{"compound": "AgCu2Sb", "space_group": "P3m1", "method": "PET-MAD-S 1.6 (machine-learned potential)", "G_Hill [GPa]": 11.90, "VRH Young's modulus [GPa]": 34.08, "second-order elastic constant C11 [GPa]": 116.7, "second-order elastic constant C12 [GPa]": 93.27, "second-order elastic constant C13 [GPa]": 61.80, "second-order elastic constant C33 [GPa]": 96.55}
{"compound": "CoAl3", "space_group": "P4/mmm", "method": "MEAM (force field)", "G_Hill [GPa]": 49.74, "VRH Young's modulus [GPa]": 130.2, "second-order elastic constant C11 [GPa]": 203.7, "second-order elastic constant C12 [GPa]": 92.13, "second-order elastic constant C13 [GPa]": 79.85, "second-order elastic constant C33 [GPa]": 137.6}